Crystal & Symmetry & Method & Enthalpy of mixing ΔH$_{mix}$ from the P21/m end members Ba$_{2}$SiSe$_{4}$ and Ba$_{2}$SiS$_{4}$ [meV atom⁻¹] \\
\hline
monoclinic Ba$_{2}$SiSe$_{2}$S$_{2}$ & P2$_{1}$/m, No. 11 & PBEsol & 20.02 \\